CoSiGe [F-43m] by HSE06 -> DOS near EF (about ±0.4 eV) 0.260 states/eV per atom
Sr2CaWN4 [Pmn2_1] by r2SCAN -> calculated largest energy gap near the Fermi level 2.462 eV, calculated HOMO-LUMO gap 2.462 eV
Au2SnSb2 [R-3m] by PBEsol (remark: without LO-TO splitting) -> highest-frequency Γ mode without LO–TO splitting 124 1/cm
Y2Sc4Sn3O2 [I4/mmm] by PBEsol -> softest optical mode frequency at q = 0 (negative if unstable) 60.30 1/cm